Calculated properties

Task: estimate the r2SCAN result for Ba3RuPd4Au4 [P2].
Answer: average DOS within approximately ±0.4 eV of the Fermi level 0.576 states/eV per atom

Q: What does PBEsol give for Au(Pd) in B20 PdAl (1/16 substitution)?
A: The average DOS within approximately ±0.4 eV of the Fermi level is 0.211 states/eV per atom.

Q: What does PBEsol give for TaIrNi4 [F-43m]?
A: The average DOS within approximately ±0.4 eV of the Fermi level is 1.091 states/eV per atom and the Γ-point frequency of the computational cell's topmost phonon branch is 442.7 cm^-1.

Q: What does OFR2 give for Se(Sb)[0] (site 1 of 2) in Sc5Sb4Se [Immm] (supercell size: 30 atoms)?
A: The average DOS within approximately ±0.4 eV of the Fermi level is 0.367 states/eV per atom.